First-principles data

At the r2SCAN-D4//ωB97X-D3(BJ) level, the gas-phase dissociative ionization e⁻ + NiPr2 → NiPr + iPr⁺ + 2 e⁻ (parent molecule: diisopropylaminyl radical) (remark: not checked against measurements) shows an Eth (thermochemical, 0 K) of 10.27 eV.
At the r2SCAN level, substitutional P on the N site (P_N) in Al3YN4 in Cm, no. 8 (atomically ordered alloy, substitution at the 2a Wyckoff site, 4 neighbouring Al atoms, average site–Al distance 2.02 Å) (remark: this charge state isn't settled) shows a nearest-neighbour P–N distance, charge state +3 of 1.67 Å, a P displacement from the ideal lattice site, charge state +3 of 0.24 Å, a nearest-neighbour P–N distance, charge state +2 of 1.74 Å and a P displacement from the ideal lattice site, charge state +2 of 0.16 Å.